At the r2SCAN+U level, rhombohedral iron aluminum oxide FeAl3O6 [R3] (substrate: sapphire(0001)) shows a strain at the best simple match to sapphire(0001) of 1.8 %, a strain at the best match to sapphire(0001) that keeps its symmetry of 1.8 %, a strain at the best simple match to sapphire(0001) that keeps its symmetry of 1.8 %, a smallest cell that fits sapphire(0001) within 2% of 20 Å² and a strain energy on sapphire(0001) of 9.7 meV per atom.